SiCl2N(CH3)2 adsorbate on Si-terminated RhSi(011) with the MnP structure (lattice axes b < a < c) by RPBE//rev-vdW-DF2 (remark: the same calculation in rev-vdW-DF2 missed its lab check) -> formation energy, gas references CH4, NH3, SiH4, HCl and H2 -0.20 eV
cubic indium oxide, O_i defect, charge 0, atom: O with 1 O at 1.50 Å and 2 In at 2.09 to 2.16 Å, part of the defect by PBEsol ΔSCF on r²SCAN geometries (remark: such values missed their lab check) -> ΔEB(O 1s) relative to the perfect crystal 1.55 eV